1. La2 Ni1 P1 [Pnma]: LDA (remark: doubtful: it includes the strain energy of another functional's geometry) E_form -0.92 eV atom⁻¹
2. VSn2S6 [R-3]: RPA@r²SCAN E_form -0.67 eV atom⁻¹
3. La2 O2 Sc1 [I4/mmm]: MACE-MPA-0 (machine-learned potential) (remark: doubtful: it relaxed to a cell whose proportions differ from the given one's by over 8%) E_form -2.11 eV atom⁻¹
4. Al1 Fe2 V1 [P4/mmm]: TPSS (remark: doubtful: it includes the strain energy of another functional's geometry) E_form -0.40 eV atom⁻¹